Simulation summary

PBE gives magnesium zinc oxide (MgZnO2) in P-4m2, no. 115 a volume of 12.3 Å³/atom. PBE+D3(BJ) gives TaMoS3Se in P-3m1, no. 164 (uniaxially strained by -1.2% along [11-20]) a volume of 18.5 Å³/atom. PET-OMat-S (machine-learned potential) predicts that barium hafnium zirconium oxide (Ba2HfZrO6) in Fm-3m, no. 225 (biaxially strained by +0.5% in the (001) plane) has a volume of 15.1 Å³/atom. PBE+U gives Ho2VPO8 in I-4m2 a volume of 12.9 Å³/atom.